{"compound": "gas-phase reaction between W(CH3)6 and OH yielding W(CH2)(CH3)5 and H2O by abstraction", "method": "ωB97X-D3(BJ)", "O-H distance (new bond in the second product) [Å]": 0.96, "O-H Mayer bond order (new bond in the second product)": 1.00, "Hirshfeld charge on the O in the second product [e]": -0.33}
{"compound": "reactant complex of the gas-phase oxidative addition Ru(cod)(CO)2 + CH3OH → RuH(CH3O)(cod)(CO)2", "system": "singlet; cod: 1,5-cyclooctadiene", "method": "ωB97X-D3(BJ)", "O-H distance (bond that the reaction breaks) [Å]": 0.96, "O-H Mayer bond order (bond that the reaction breaks)": 0.95, "Ru-O distance (bond that the reaction forms) [Å]": 2.37, "Ru-O Mayer bond order (bond that the reaction forms)": 0.21, "Ru-H distance (bond that the reaction forms) [Å]": 2.79, "Ru-H Mayer bond order (bond that the reaction forms)": 0.00}